First-principles data

Compound, System, Method, Remark, Quadrupole coupling C_Q of ¹⁷O [MHz]
InGaZnO4 in the amorphous phase, "O atom (bonded to 2 Ga and 1 Zn; to 1 In, 2 Ga and 2 Zn without the defect; 2.43 Å from the defect) at an O vacancy (charge 0; the missing O was bonded to 1 In and 3 Ga; nearest metals Ga at 1.8 Å, Ga at 2.3 Å, Ga at 2.3 Å, In at 2.4 Å and Ga at 3.6 Å)", HSE06 on r²SCAN geometries, such values missed their lab check; a learned potential made the glass; it may ionize in a larger cell, 4.09